First-principles data

We ran r2SCAN+rVV10 on Ge/Te site exchange in Ge4 Se1 Te3 [#160] (charge: 0) and found that its antisite pair formation energy (nearby sites) is 1.23 eV.
When S on O's site next to a vacancy of Si in alpha-quartz SiO2 [P3221] is calculated with PBE0, the (2+/0) level relative to the valence band maximum is 4.23 eV and the (0/2-) level relative to the valence band maximum is 5.83 eV.
When a Sn vacancy in S3 Sn1 Sr1 [#62] (under the most favorable growth conditions for the defect) is calculated with r2SCAN with HSE06 band edges, the formation energy in the +4 charge state with the Fermi level at the valence band maximum is 0.77 eV, the formation energy in the +3 charge state with the Fermi level at the valence band maximum is 0.03 eV, the formation energy in the +2 charge state with the Fermi level at the valence band maximum is 0.18 eV, the formation energy in the 0 charge state with the Fermi level at the valence band maximum is 1.86 eV, the formation energy in the -1 charge state with the Fermi level at the valence band maximum is 3.32 eV and the formation energy in the -2 charge state with the Fermi level at the valence band maximum is 4.47 eV.
We ran r2SCAN meta-GGA on the (001) surface of Zn2GeSiAs4 [I-4] (ending in half a plane of As over ZnSi, from the bulk band edges) and found that its IP is 5.32 eV.
When a (0 1 0)-oriented surface of Ge2 Li1 N3 [#36] (outermost layer LiGe₂N₂, subsurface N, from the bulk band edges) is calculated with HSE06 hybrid DFT, the electron affinity is 2.36 eV.
We ran r2SCAN meta-GGA on the (110) surface of Zr3Al [Pm-3m] (ending in 2 Zr over ZrAl) and found that its WF is 3.42 eV.
We ran HSE06 hybrid DFT on interstitial Ag in BaAgAs [P63/mmc] (remark: further charges may be stable) and found that its (+/-) level relative to the valence band maximum is 0.45 eV and its (+/-) level's depth below the conduction band minimum is 0.24 eV.
When N incorporated on the O sublattice in Bi2 O7 Si2 [#12] (8j site at (0.25, 0.15, 0.25)) is calculated with r2SCAN with HSE06 band edges (remark: further charges may be stable), the zero-phonon line for electron capture in charge state 0 is 2.49 eV, the lattice reorganization energy λ (e⁻ capture, initial q = 0) is 1.11 eV, the mean energy of the phonons coupled to electron capture by a center of charge 0 is 55 meV, the classical electron capture barrier for charge state 0 is 0.43 eV, the emission maximum assuming radiative electron capture by a center of charge 0 is 1.38 eV and the free-to-bound emission linewidth at 300 K (electron capture in charge state 0) is 0.66 eV.